Within r2SCAN+SOC, ZrAuCu4 (space group F-43m) (-0.8% biaxial strain in the (111) plane) is found to have a mean atomic volume of 13.6 A^3/atom.
Within r2SCAN-L, Zn3BeSe2Te2 (space group Pmm2) (at 1.5 GPa) is found to have a mean atomic volume of 23.6 A^3/atom.
Hg3Cd3S2Se4 (space group P3m1) was studied in Stillinger-Weber (force field), where its mean atomic volume equals 26.9 A^3/atom.
Within DFT (LDA), RhAl (space group I41/amd) is found to have a mean atomic volume of 13.3 A^3/atom.